Calculated properties

Calculations on monoclinic Ta₅Ag₃ in No. 12 with r²SCAN (remark: doubtful: the result may have an error that comes from the set-up or the analysis) yield a mean distance from the Ta site to its first shell of neighbours of 3.014 Å. Calculations on monoclinic Ta₂Au in No. 12 with r²SCAN yield a mean distance from the Ta site to its first shell of neighbours of 2.961 Å. With r²SCAN, we obtain for monoclinic Ta₃MnO₈ in No. 8 (remark: not the ground state) a mean distance from the Ta site to its first shell of neighbours of 1.994 Å.